Formula & Symmetry & System & Method & WF [eV] \\
\hline
Mg$_2$LaLi & Cmcm, No. 63 & (041) face & DFT (r2SCAN) & 2.82 \\
MoW$_5$ & Cmmm, No. 65 & (021) face & r²SCAN+rVV10 & 4.50 \\
Mg$_6$GeSb & P4/nmm, No. 129 & (103) face & DFT (r2SCAN) & 2.95 \\
Ru$_2$TiSc & P4/mmm, No. 123 & (101) face & DFT (PBEsol) & 3.91 \\
Sn$_2$Au & P$\bar{3}$m1, No. 164 & (01$\bar{1}$2) face & r²SCAN+rVV10 & 4.40 \\
Na7Ca2Pd & Cmcm & (111) surface & DFT (r2SCAN) & 2.89 \\
Sc$_3$KTe$_4$ & R$\bar{3}$m, No. 166 & (0001) face & DFT (r2SCAN) & 1.65 \\
HfScB$_4$ & Pmma, No. 51 & (110) face & DFT (r2SCAN) & 3.75 \\
Re$_2$NbTa$_2$ & I4/mmm, No. 139 & (001) face & DFT (r2SCAN) & 4.24 \\
Nb$_2$Ti & P2$_1$/m, No. 11 & (11$\bar{1}$) face & r²SCAN+rVV10 & 4.63 \\
Ta6O & C2/c & (13-2) surface & DFT (r2SCAN) & 4.52 \\
TaNbNi6 & P4/mmm & (113) surface, no spin & DFT (r2SCAN) & 4.65 \\